Simulation summary

Task: estimate the transition-state theory on ωB97M(2)//PBE0-D3(BJ) result for the gas-phase reaction PH2(OiPr) → PH3 + Me2CO (remark: not checked against measurements).
Answer: log10[k∞(200 °C)/s⁻¹] -21.4, log10[k∞(300 °C)/s⁻¹] -15.3 and log10[k∞(400 °C)/s⁻¹] -11.1